Computed values

Compound, Symmetry, Case, Theory, Remark, Result
barium ruthenium indium oxide Ba2RuInO6, #225, "(111) biaxial strain, ε_∥ = +1.5%, ε_⊥ = 0", B1WC, not the ground state, maximum local spin moment 2.034 μ_B
ordered Ba0.5Sr0.5CoGaSn2, #38, same cell size and shape as BaSrPt2Ga2Sn4, PBEsol+DMFT, -, theoretical band-gap energy 0.0 eV
ordered NbW0.5Mo0.5, #47, -, LAK, -, DOS near E_F (about ±0.2 eV) 0.661 states/eV per atom; average band velocity magnitude at E_F 6.904 10⁵ m/s
MgCu2GeTe4, #121, -, vdW-DF-cx, -, wavenumber of the lowest-lying optical phonon at the Brillouin zone centre (negative if imaginary) 48.07 cm⁻¹
ordered ZrS0.5SeTe0.5, #6, -, rVV10, -, DOS near E_F (about ±0.2 eV) 0.114 states/eV per atom; G_H 19.20 GPa; modulus of elasticity (Hill average) 47.70 GPa; Poisson's ratio (Voigt–Reuss–Hill average) 0.242
sodium mercury telluride Na2HgTe2, #139, -, r2SCAN meta-GGA, doubtful, reciprocal of the direction-averaged inverse hole effective mass 0.771 m_e
TiZr2Ru intermetallic, #139, -, WC, -, DOS near E_F (about ±0.2 eV) 1.054 states/eV per atom
CoZn intermetallic, #221, -, r2SCAN+SOC, -, DOS near E_F (about ±0.2 eV) 1.564 states/eV per atom; maximum absolute m_orb over all atomic sites 0.094 μ_B